Computed values

Q: What does r2SCAN+rVV10 give for the Ru monomer on Cu(111) with a quarter of the first-layer atoms replaced by Ir (remark: the added element's arrangement is assumed)?
A: The closest Cu separation at the diffusion saddle point (lowest-barrier hop) is 2.28 Å, the adatom z coordinate at the saddle point of the easiest hop, with the clean surface's topmost atom at z = 0 is 1.45 Å, the net atomic charge from Bader analysis at the saddle of the easiest hop is 0.20 e and the abs(μ_spin) on the adatom (Hirshfeld, easiest-hop saddle) is 2.30 Bohr magnetons.